When thermal ALD of Ir on Ir(100) from Ir(C2H4)2Cp, then O3, then H2 (doses: 10 Pa for 2 s then 100 Pa for 10 s then 100 Pa for 10 s, with 5 s purges) is calculated with a mean-field microkinetic model on optB88-vdW//rev-vdW-DF2 (worse than guessing on published processes) (remark: this model missed its lab check; the model has no sink for the precursor's carbon, so any that stays limits growth), the ALD window lower temperature limit, 50–400 °C scan is 50 °C.
When thermal ALD of Rh on Rh(100) from Rh(CH2CHCH2)(CO)2, then O2, then H2 (doses: 10 Pa for 2 s then 100 Pa for 10 s then 100 Pa for 10 s, with 5 s purges) is calculated with a mean-field microkinetic model on r2SCAN+rVV10//rev-vdW-DF2 (worse than guessing on published processes) (remark: this model missed its lab check; the model has no sink for the precursor's carbon, so any that stays limits growth; saturation is unsure, as dense layers rebuild the surface), the ALD window lower temperature limit, 50–400 °C scan is 50 °C.
We ran a mean-field microkinetic model on r2SCAN+rVV10//rev-vdW-DF2 (worse than guessing on published processes) on Ru growth on Ru(10-11) by thermal ALD from dicarbonyl(cyclopentadienyl)(ethyl)ruthenium(II), O2 and H2 dosed in that order (doses: 10 Pa for 2 s then 100 Pa for 10 s then 100 Pa for 10 s, with 5 s purges) (remark: this model missed its lab check; the model has no sink for the precursor's carbon, so any that stays limits growth; saturation is unsure, as dense layers rebuild the surface) and found that its ALD window lower temperature limit, 50–400 °C scan is 175 °C.
When RhSi deposition by thermal ALD on (011)-oriented, silicon-terminated RhSi (isostructural with MnP, b < a < c) exposed to RhCl3 and then SiH2Cl2 in each cycle (doses: 10 Pa for 2 s then 100 Pa for 10 s, with 5 s purges) is calculated with a mean-field microkinetic model on r2SCAN+rVV10//rev-vdW-DF2 (worse than guessing on published processes) (remark: this model missed its lab check; growth from the precursor alone may be false; some by-products' volatility is assumed; saturation is unsure, as dense layers rebuild the surface; a dose's limit may be the assumed depth at some temperatures; near this end, the deposit may be partly another silicide or the metal), the ALD window lower temperature limit, 50–400 °C scan is 200 °C.
When thermal ALD of TiN on N/Ti-terminated TiN(100) using Ti(CH3)Cl3, H2 and NH3 in sequence (doses: 10 Pa for 2 s then 100 Pa for 10 s then 100 Pa for 10 s, with 5 s purges) is calculated with a mean-field microkinetic model on rev-vdW-DF2 (worse than guessing on published processes) (remark: this model missed its lab check; the model lacks some of a nitride's states, so a lack of growth may be false; growth from the precursor alone may be false; the model has no sink for the precursor's carbon, so any that stays limits growth; the precursor may go on decomposing, so the real window may end far lower; by-products leave only because the model's crowding weakens their binding), the ALD window lower temperature limit, 50–400 °C scan is 350 °C.